Calculated properties

PET-MAD-S 1.6 (machine-learned potential) run on (11-20)-oriented Zr2InN surface (#166), 6.5-Å-thick slab finished: E_surf = 1.85 J/m^2
vdW-DF-C09 run on (10-10)-oriented Ru5Rh surface (#155), 6.7-Å-thick slab finished: density of states within about 0.2 eV of the Fermi energy = 1.374 states/eV per atom
SevenNet-l3i5 (machine-learned potential) run on La3ScO (#166), N_O center, on 1 of 7 sublattice sites finished: substitutional energy = 3.20 eV
r2SCAN run on TiGeO4 (#18), neutral V_O center (next to 2 Ge and 1 Ti), 24-atom supercell, elemental reference states finished: E_f = 4.35 eV